Crystal & Symmetry & Functional & Result \\
\hline
Cr2B3 & Cmcm & r²SCAN & unscreened Drude plasma energy 2.35 eV; lowest of the three principal unscreened plasma energies 1.87 eV; quasi-static Q_LSPR (−ε_1/ε_2) at 633 nm 0.01; α_s (opaque sample) 42 %; daylight transmittance of a 10 nm film 23 %; spectral width of the indefinite-permittivity range 0.00 eV \\
Sr2AlSi & P21/m & r²SCAN & unscreened Drude plasma energy 2.06 eV; lowest of the three principal unscreened plasma energies 1.34 eV; lowest plasmon excitation energy 11.43 eV; α_s (opaque sample) 59 %; daylight transmittance of a 10 nm film 36 %; spectral width of the indefinite-permittivity range 0.04 eV \\
CuAgSb & F-43m & r²SCAN & unscreened Drude plasma energy 6.89 eV; lowest plasmon excitation energy 2.01 eV; width Δ(ħω) of the transparency band above the plasmon 0.00 eV; quasi-static Q_LSPR (−ε_1/ε_2) at 633 nm 0.71; α_s (opaque sample) 33 %; daylight transmittance of a 10 nm film 65 % \\
CaAg2Au10 & Fmmm & r²SCAN & unscreened Drude plasma energy 5.30 eV; lowest of the three principal unscreened plasma energies 4.89 eV; quasi-static Q_LSPR (−ε_1/ε_2) at 633 nm 1.5; α_s (opaque sample) 27 %; daylight transmittance of a 10 nm film 45 %; spectral width of the indefinite-permittivity range 0.00 eV \\